Simulation summary

ZrCdO3 (Pnma), pressurized to 10 GPa by HSE06 → computed VBM–CBM gap 4.45 eV
MgRu3Ta8 (P4/mmm) by r2SCAN → elastic tensor component C33 209.3 GPa, elastic tensor component C44 103.1 GPa, VRH Poisson's ratio 0.366
PdSi (C2/m), on the lattice of NiSi by optB88-vdW → near-Fermi-level density of states (DOS, window half-width ≈ 0.2 eV) 0.243 states/eV per atom
CsAg2PS4 (I-42m) by PET-OMat-S (machine-learned potential) → volume 25.1 A^3/atom
MgRaPH (P3m1) by r2SCAN+SOC → conduction-band effective mass 0.39 m0
InAlLa2O6 (R-3) by MS2 (remark: doubtful: it includes the strain energy of another functional's geometry) → formation energy per atom -3.09 eV atom⁻¹
CoSn4 (P4/nbm), +0.5% biaxial strain in the (001) plane by PBEsol → a 6.192 angstrom, unit-cell edge length c 5.686 angstrom, ρ 8.130 g/cm³, average nearest-neighbor distance 2.675 angstrom, d_min(Co–first shell) 2.675 angstrom, largest Co–ligand distance in the first coordination shell 2.675 angstrom
hexagonal Mn3Sn (P63/mmc) by HSE03 → net spin moment 3.16 μB/atom
SnHf4S4Se6 (P3m1), uniaxial strain ∥ [1-100]: +3%, transverse dimensions constant by r2SCAN+rVV10 → strain energy per atom 8.592 meV atom⁻¹, uniaxial normal stress (compression negative) 3.790 GPa
NiMn4C2As (P-6m2) by r2SCAN+rVV10 → net spin moment 1.36 μB/atom
Co2Pt3 (C2/m) by PBEsol → net spin moment 0.96 μB/atom
NbHf4C4 (I4/m) by PET-MAD-S 1.6 (machine-learned potential) → elastic tensor component C44 118.8 GPa, VRH Poisson's ratio 0.200, polycrystalline longitudinal elastic wave velocity vl 5.678 km/s, speed of sound (shear waves, polycrystal) 3.478 km/s, elastic Debye temperature θD 480.8 K
MoTiCN (R3m) by LDA → near-Fermi-level density of states (DOS, window half-width ≈ 0.2 eV) 0.382 states/eV per atom, Fermi-surface average of vF 5.372 10⁵ m/s
ZnAuNi2 (I4/mmm) by LDA → computed VBM–CBM gap 0.00 eV
VNbLu2O8 (C2), pressurized to 1.5 GPa by PBEsol → volume 11.4 A^3/atom
In2SnS (I-42d), +4.5% biaxial strain in the (001) plane by MACE-MPA-0+D3(BJ) (machine-learned potential) → volume 31.2 A^3/atom